Calculated properties

With rev-vdW-DF2, we obtain for the band of the skeletal bend at CH bonded to two C and Ru (mixed with the bend of CH bonded to two C and Ru; skeletal bend at Ru bonded to five C and two O; the higher in wavenumber of 2 such; one mode per cell) at the reacting site before the step O-Ru(C5H5)* + H2O → O-Ru(OH)* + CpH (earlier: RuCp2 binds at O-H and loses Cp as CpH) on α-cristobalite SiO2(101) slab bearing 4.9 single silanols (≡Si-OH) per square nanometer of surface (1.6 nm² surface cell) (remark: such values missed their lab check in r2SCAN+rVV10) a band position (harmonic approximation) of 799 cm⁻¹.

Calculations on Al on Hf's site next to N on O's site in HfO2 (Pca21) (charge +1, spin 1/2, on the O site with 3 Hf at a mean 2.10 Å, about C1 symmetry, nucleus: O with 1 Al at 1.93 Å and 2 Hf at 2.05 to 2.12 Å, 2.67 Å from the atom with the most spin) with r²SCAN on HSE06 geometries (remark: the electron may be partly the host's own; in a test radical the isotropic part was over 25% off the all-electron value) yield a ¹⁷O isotropic hyperfine coupling constant of -6.48 MHz and a ¹⁷O anisotropic HFCC A_aniso (A∥ = A_iso + 2A_aniso) of -3.58 MHz.